Computed values

BaCoSe₂O₈ [R3̄], neutral F interstitial, pure-element reservoirs, 36-atom supercell by r2SCAN => E_f -0.29 eV
Ba₂ZrTiO₆ [Fm3̄m], neutral native Ti interstitial, pure-element reservoirs, 40-atom supercell by r2SCAN => E_f 4.86 eV
Sr₂CaPt₈Pd [C2/m], neutral native Sr interstitial, pure-element reservoirs, 36-atom supercell by MACE-MPA-0 (machine-learned potential) => E_f 1.61 eV
Cu₇Zn [Fm3̄m], neutral missing Zn atom, in the copper-rich limit, using a cell of 32 atoms by optB86b-vdW (remark: doubtful: it includes the strain energy of another functional's geometry) => E_f 1.02 eV
Hf₂Ru₆C [Fm3̄m], neutral missing Ru atom, pure-element reservoirs, 36-atom supercell by PET-MAD-S 1.6 (machine-learned potential) => E_f 1.88 eV
Sc₂HfPt₉ [P4/mmm], neutral Hf on the Sc site, pure-element reservoirs, 24-atom supercell by r2SCAN-L (remark: doubtful: it includes the strain energy of another functional's geometry) => E_f -0.23 eV
ScCu₄Al [F4̄3m], neutral N interstitial, pure-element reservoirs, 24-atom supercell by HSE06 (remark: doubtful: it includes the strain energy of another functional's geometry) => E_f 0.68 eV
Ca₅Zn₂Al [Fmmm], neutral Al on the Zn site, pure-element reservoirs, 32-atom supercell by LDA (remark: doubtful: it includes the strain energy of another functional's geometry) => E_f 0.02 eV
NbTi₅Si₆ [Immm], neutral missing Ti atom (site 2 of 3), pure-element reservoirs, 24-atom supercell by PBEsol => E_f 1.99 eV
Pd₁₅AgSn₄ [P4/mmm], neutral missing Sn atom (site 1 of 2), pure-element reservoirs, 40-atom supercell by PBEsol => E_f 3.69 eV
CaPd₂In₇ [I4/mmm], neutral missing In atom (5-fold site), pure-element reservoirs, 30-atom supercell by HSE06 (remark: doubtful: it includes the strain energy of another functional's geometry) => E_f 1.28 eV
BaCaZnSb2 [Cmc21], neutral Sb vacancy (8-fold site), 30-atom cell, from the pure elements by vdW-DF3-opt1 (remark: doubtful: it includes the strain energy of another functional's geometry) => E_f 2.92 eV
HfFePtAl [F4̄3m], neutral missing Hf atom, pure-element reservoirs, 32-atom supercell by HSE06 (remark: doubtful: it includes the strain energy of another functional's geometry) => E_f -0.08 eV
ScIn₆GaN₈ [C2/m], neutral missing In atom (site 2 of 3), pure-element reservoirs, 32-atom supercell by PBEsol => E_f 4.44 eV
Sn₅Ge₄Si₃ [Cm], neutral Si on the Sn site (next to 1 Ge, 1 Si and 2 Sn), pure-element reservoirs, 36-atom supercell by PBEsol => E_f -0.30 eV
LaAg₆Al₆ [C2/m], neutral B interstitial, pure-element reservoirs, 26-atom supercell by PET-OMAD-S (machine-learned potential) => E_f 1.61 eV
CaPt₃P [I4mm], neutral missing P atom, pure-element reservoirs, 25-atom supercell by PET-OMat-S (machine-learned potential) => E_f 2.62 eV
CrFe2GaC [P4/mmm], neutral Ga-on-Fe antisite, 30-atom cell, from the pure elements by r2SCAN+rVV10 => E_f 1.30 eV
Sr₂PdAl [R3m], neutral missing Pd atom, pure-element reservoirs, 28-atom supercell by PBEsol => E_f 2.21 eV
Sr3Au2Sn2 [C2/m], neutral Au-on-Sn antisite, 28-atom cell, from the pure elements by r2SCAN => E_f 0.12 eV
Cd7ZnSe5Te3 [P3m1], neutral O interstitial, 48-atom cell, from the pure elements by HSE06 => E_f 0.06 eV
Hg₃ZnS₂Se₂ [Cmm2], neutral missing Zn atom, pure-element reservoirs, 32-atom supercell by LDA (remark: doubtful: it includes the strain energy of another functional's geometry) => E_f 3.25 eV
Mg₃ZnO₄ [Imm2], neutral missing O atom (site 1 of 3), pure-element reservoirs, 32-atom supercell by HSE06 => E_f 5.22 eV
LaRhCuZn [R3m], neutral Rh on the La site, pure-element reservoirs, 32-atom supercell by TM (remark: doubtful: it includes the strain energy of another functional's geometry) => E_f 3.68 eV